hybrid DFT (HSE06) gives carbon substituting for oxygen (C(O)) in KNa2P3O9 in P-1 (crystallographic site 2i, (x, y, z) = (0.15, 0.87, 0.35)) an E(+1/+2) - E_VBM of 1.07 eV, an E_CBM - E(+1/+2) of 6.09 eV, an E(-2/-1) - E_VBM of 5.30 eV and an E_CBM - E(-2/-1) of 1.86 eV. DD-RSH-CAM gives a vacant selenium site (Va(Se)) in RuAsSe in P2_1 (2a (0.35, 0.88, 0.88)) an E(-1/0) - E_VBM of 0.80 eV, an E_CBM - E(-1/0) of 0.72 eV, an E(-2/-1) - E_VBM of 1.04 eV and an E_CBM - E(-2/-1) of 0.49 eV. hybrid DFT (HSE06) predicts that aluminum substituting for silicon (Al(Si)) in chalcopyrite zinc silicon arsenide has an E(-1/0) - E_VBM of 0.03 eV and an E_CBM - E(-1/0) of 1.74 eV. r²SCAN+rVV10 with HSE06 band edges predicts that a sulfur-on-bismuth antisite (S(Bi)) in AcBi3S6 in P2_1/m (at (0.34, 0.25, 0.9) on a 2e lattice site) (remark: further charges may be stable) has an E(-1/+1) - E_VBM of 1.11 eV and an E_CBM - E(-1/+1) of 0.93 eV. DD-RSH-CAM gives lithium substituting for strontium (Li(Sr)) in SrSc2O4 (strontium scandate) in Pnma (remark: further charges may be stable) an E(-1/+1) - E_VBM of 1.55 eV and an E_CBM - E(-1/+1) of 4.98 eV. r²SCAN with HSE06 band edges gives a vacant germanium site (Va(Ge)) in SrGeTeO6 in P312 an E(+1/+2) - E_VBM of 0.20 eV, an E_CBM - E(+1/+2) of 4.93 eV, an E(0/+1) - E_VBM of 1.77 eV, an E_CBM - E(0/+1) of 3.36 eV, an E(-1/0) - E_VBM of 2.77 eV and an E_CBM - E(-1/0) of 2.36 eV. r²SCAN+rVV10 with HSE06 band edges predicts that Sr vacancy in SrCa2Te3 in Immm has an E(-2/-1) - E_VBM of 0.46 eV and an E_CBM - E(-2/-1) of 1.87 eV. hybrid DFT (HSE06) gives a vacant polonium site (Va(Po)) in GaPoBr in P2_1/c an E(0/+2) - E_VBM of 0.72 eV and an E_CBM - E(0/+2) of 1.47 eV.